{"compound": "InGaZnO₄ in the amorphous state", "system": "Ga atom (bonded to 5 O; 3.65 Å from the defect) at an O vacancy (charge +2; the missing O was bonded to 1 In, 2 Ga and 1 Zn; nearest metals Ga at 2.3 Å, In at 2.4 Å, Ga at 2.5 Å, Ga at 2.8 Å and Zn at 2.9 Å)", "method": "DFT-r2SCAN", "remark": "not checked against measurements; a learned potential made the glass; without the cell's charged background, about 0.2 eV higher per unit of positive charge; with the core hole its sign may differ", "initial-state ΔBE(Ga 1s) vs. the Ga mean in the defect-free film [eV]": 0.22, "initial-state Ga 1s core-level shift (CLS) from the same atom's binding energy in the pristine structure [eV]": 0.16}